Simulation summary

r²SCAN run on ordered Sc₀.₇₅Al₀.₂₅N (Cmmm, #65), -1.5% isotropic strain within the (001) plane finished: maximum distance from Sc to its first-shell neighbors = 2.248 angstrom, strain along the (001) plane normal = 0.736 %
r²SCAN run on orthorhombic lanthanum scandium oxide, -1.2% axial strain in the [010] direction finished: maximum distance from Sc to its first-shell neighbors = 2.119 angstrom, average transverse strain = 0.337 %
r²SCAN run on scandium dioxide (P-1, #2), +3% axial strain in the [001] direction finished: maximum distance from Sc to its first-shell neighbors = 2.317 angstrom, average transverse strain = -0.954 %
GGA-PBEsol run on GdScO3 (Pnma), +2% uniaxial strain along [100] finished: maximum distance from Sc to its first-shell neighbors = 2.121 angstrom, average transverse strain = -0.656 %